Q: What does r²SCAN molecular dynamics give for one impact of a neutral 25 eV Ar atom on hydroxylated monoclinic HfO2(-111), with 2.3 terminal OH, 2.3 bridging OH and 2.3 H2O per nm² (incident along the normal, aimed at a point 0.1 Å from the highest Hf atom, on a line that passes 1.78 Å from O 1.0 Å below the top and 0.10 Å from Hf 2.1 Å below the top, slab at 0 K, depths below the host's highest atom, negative above it) (remark: one trajectory, not a mean)?
A: The projectile depth in the 39.8 fs snapshot is 0.22 Å, the projectile depth in the 48.8 fs snapshot is -0.40 Å, the projectile depth in the 57.8 fs snapshot is -1.03 Å and the projectile depth in the 66.8 fs snapshot is -1.67 Å.